## AlTi (P4/mmm), L1₀, uniaxial tension along [110], other stresses relaxed
DFT-r2SCAN results
remark: past the first instability in r2SCAN
length of the most stretched Ti–Ti bond at 7.5% tensile strain: 3.022 angstrom
length of the most stretched Ti–Ti bond at 10% tensile strain: 3.092 angstrom
length of the most stretched Ti–Ti bond at 12.5% tensile strain: 3.162 angstrom
length of the most stretched Ti–Ti bond at 13.9% tensile strain: 3.203 angstrom
length of the most stretched Ti–Ti bond at 15% tensile strain: 3.233 angstrom
length of the most stretched Ti–Ti bond at 15.6% tensile strain: 3.250 angstrom